With HSE06 hybrid DFT, we obtain for Ta replacing In in cubic ordered In0.25Al0.75As (space group #215) (alloy with ordered site occupancies) a distance from the Ta atom to its nearest neighbour, As (charge +2) of 2.49 Å, a displacement of the Ta atom from the lattice site (charge +2) of 0.03 Å, a distance from the Ta atom to its nearest neighbour, As (charge +1) of 2.51 Å, a displacement of the Ta atom from the lattice site (charge +1) of 0.03 Å, a distance from the Ta atom to its nearest neighbour, As (charge 0) of 2.54 Å and a displacement of the Ta atom from the lattice site (charge 0) of 0.01 Å.